SnAg3Mg4 [#229], (321) slab
functional: DFT-r2SCAN
surface formation energy: 0.78 J m-2

Nb3GaSi [Cmmm], (120) surface
functional: DFT-r2SCAN
surface formation energy: 2.48 J m-2

SrCaInN [Cmcm], (150) surface
functional: DFT-r2SCAN
surface formation energy: 0.59 J m-2

Ir3Li [#44], (051) slab
functional: DFT-r2SCAN
surface formation energy: 2.42 J m-2

Ge3Se4 [#19], (210) slab
functional: r2SCAN+rVV10
surface formation energy: 0.25 J m-2

Sn3Ag4Se8 [#213], (111) slab
functional: r2SCAN+rVV10
surface formation energy: 0.60 J m-2

Mn3Ti2Si [#194], (10-10) slab
functional: DFT-r2SCAN
surface formation energy: 2.34 J m-2

Os3W [#194], (10-10) slab
functional: DFT-r2SCAN
surface formation energy: 3.16 J m-2

Ga4LaSr [#191], (10-12) slab
functional: DFT-r2SCAN
surface formation energy: 0.92 J m-2

LuTlTe2 [#166], (10-17) slab
functional: r2SCAN+rVV10
surface formation energy: 0.44 J m-2

wurtzite-derived MoZn3N4, (110) slab
functional: DFT-r2SCAN
surface formation energy: 1.03 J m-2

BiLi3SiO5 [#33], (120) slab
functional: DFT-r2SCAN
remark: perhaps lowered by a distortion
surface formation energy: 0.48 J m-2

MgCu3Au4 [I4/mmm], (112) surface
functional: DFT-r2SCAN
surface formation energy: 1.18 J m-2

alpha-diboron trioxide [#152], (01-11) slab
functional: DFT-r2SCAN
surface formation energy: 0.38 J m-2
experiment: B2O3 (phase not stated): mean surface energy = 0.096 J/m² (solid)

FeGe (iron monogermanide) [#12], (20-1) slab
functional: DFT-r2SCAN
surface formation energy: 1.16 J m-2

orthorhombic-I zirconium(IV) oxide, (111) slab
functional: DFT-r2SCAN
surface formation energy: 1.49 J m-2
experiment: ZrO2 (monoclinic, P21/c): mean surface energy = 1.9 J/m² (surface enthalpy, derived from calorimetric data)